## tetragonal Li19Cu2Zn3Si8 [P-4]
GGA-PBEsol results
shear modulus: 42 GPa
Young's modulus: 98 GPa

## rhombohedral RbFeF6 [R-3]
r²SCAN+U results
shear modulus: 9 GPa
Young's modulus: 24 GPa

## monoclinic Tm5S7 [C2/m]
r2SCAN meta-GGA results
shear modulus: 45 GPa
Young's modulus: 117 GPa

## tetragonal TlCu4S3 [P4/mmm]
r2SCAN meta-GGA results
shear modulus: 18 GPa
Young's modulus: 49 GPa

## monoclinic dibarium trisilicate (Ba2Si3O8) [P21]
r2SCAN meta-GGA results
shear modulus: 35 GPa
Young's modulus: 88 GPa

## rhombohedral Sc2GeSe4 [R-3m]
r²SCAN+D4 results
shear modulus: 22 GPa
Young's modulus: 54 GPa

## monoclinic ZnIn7Ga2ON9 [Cm]
r2SCAN meta-GGA results
shear modulus: 61 GPa
Young's modulus: 161 GPa

## orthorhombic LiCu2O3 [Immm]
r²SCAN+U+rVV10 results
shear modulus: 89 GPa
Young's modulus: 226 GPa

## orthorhombic Cs4HgCdSn2 [Pmma]
r²SCAN+rVV10 results
shear modulus: 5 GPa
Young's modulus: 13 GPa

## tetragonal MgBeSe2 [I-42d]
r2SCAN meta-GGA results
shear modulus: 30 GPa
Young's modulus: 78 GPa

## triclinic ordered Mg0.75Cd0.25Sb2 [P1]
r²SCAN+rVV10 results
shear modulus: 14 GPa
Young's modulus: 37 GPa

## monoclinic K2InGaSn4 [Cc]
r2SCAN meta-GGA results
shear modulus: 27.7 GPa
Young's modulus: 66 GPa

## Ag9MgAl7Se16 [P-43n]
r²SCAN+rVV10 results
shear modulus: 16 GPa
Young's modulus: 43 GPa

## orthorhombic BaMn2VO4(AsO4) [Ibca]
r²SCAN+U results
shear modulus: 40 GPa
Young's modulus: 105 GPa

## rhombohedral Hf6CI12 [R-3]
r2SCAN meta-GGA results
shear modulus: 8 GPa
Young's modulus: 19 GPa

## triclinic ScGa2RhO6 [P-1]
r2SCAN meta-GGA results
shear modulus: 65 GPa
Young's modulus: 173 GPa